DFT results

ωB97X-D3(BJ) gives an intermediate of the gas-phase ligand exchange Al(CH3)2Cl + Al(N(CH3)2)3 → Al(N(CH3)2)(CH3)2 + Al(N(CH3)2)2Cl (singlet, with both the reactant and the product bonds) a Al-Cl distance (bond that the reaction breaks) of 2.33 Å, a Al-Cl Mayer bond order (bond that the reaction breaks) of 0.59, a Al-N distance (bond that the reaction breaks) of 1.95 Å, a Al-N Mayer bond order (bond that the reaction breaks) of 0.67, a Al-N distance (bond that the reaction forms) of 1.95 Å and a Al-N Mayer bond order (bond that the reaction forms) of 0.65. ωB97X-D3(BJ) predicts that the reactant complex of the gas-phase ligand exchange Ni(tmeda)Cl2 + AlI3 → Ni(tmeda)ClI + AlClI2 (triplet; tmeda: tetramethylethylenediamine) has a Al-Cl distance (bond that the reaction forms) of 2.26 Å and a Al-Cl Mayer bond order (bond that the reaction forms) of 0.74. ωB97X-D3(BJ) gives gaseous AlCl2(iPr-amd)⁺ (doublet, cation of: dichloro(N,N'-diisopropylacetamidinato)aluminium) a Al-Cl distance (center to ligand) of 2.065 Å, a Al-N distance (center to ligand) of 1.972 Å, a Cl-Al-Cl angle of 126 degrees, a smallest Cl-Al-N angle of 111 degrees, a largest Cl-Al-N angle of 113 degrees and a N-Al-N angle of 66 degrees. ωB97X-D3(BJ) gives an intermediate of the gas-phase ligand exchange ScCp2Cl + Al(CH3)3 → Sc(CH3)Cp2 + Al(CH3)2Cl (singlet, with both the old and the new bonds) a Al-Cl distance (bond that the reaction forms) of 2.28 Å and a Al-Cl Mayer bond order (bond that the reaction forms) of 0.58. ωB97X-D3(BJ) predicts that the reactant complex of the gas-phase protolysis Al(OH)Cl2 + H2O → Al(OH)2Cl + HCl (singlet) has a Al-Cl distance (bond that the reaction breaks) of 2.12 Å, a Al-Cl Mayer bond order (bond that the reaction breaks) of 1.13, a H-O distance (bond that the reaction breaks) of 0.97 Å, a H-O Mayer bond order (bond that the reaction breaks) of 0.94, a Al-O distance (bond that the reaction forms) of 1.95 Å and a Al-O Mayer bond order (bond that the reaction forms) of 0.56. ωB97X-D3(BJ) gives the pre-reactive complex for gas-phase ligand exchange between Rh(CH3)2Cl and Al(CH3)3 to form Rh(CH3)3 and Al(CH3)2Cl (calculated as a singlet) a Al-Cl distance (bond that the reaction forms) of 2.35 Å and a Al-Cl Mayer bond order (bond that the reaction forms) of 0.49. ωB97X-D3(BJ) gives the pre-reactive complex for gas-phase ligand exchange between Sn(CH3)3Cl and Al(CH3)3 to form Sn(CH3)4 and Al(CH3)2Cl (calculated as a singlet) a Al-Cl distance (bond that the reaction forms) of 2.49 Å and a Al-Cl Mayer bond order (bond that the reaction forms) of 0.36. ωB97X-D3(BJ) predicts that an intermediate of the gas-phase ligand exchange VOCl3 + Al(C2H5)3 → VO(C2H5)Cl2 + Al(C2H5)2Cl (singlet, whose only reacting bonds are the old V-Cl and the new V-C) has a Al-Cl distance (bond that the reaction forms) of 3.51 Å and a Al-Cl Mayer bond order (bond that the reaction forms) of 0.00. ωB97X-D3(BJ) predicts that the transition state for the gas-phase protolysis reaction AlCl3 + PH3 → Al(PH2)Cl2 + HCl (singlet reaction channel) has a Al-Cl distance (breaking bond) of 2.39 Å, a Al-Cl Mayer bond order (breaking bond) of 0.57, a H-P distance (breaking bond) of 1.88 Å, a H-P Mayer bond order (breaking bond) of 0.33, a Al-P distance (forming bond) of 2.34 Å and a Al-P Mayer bond order (forming bond) of 0.89.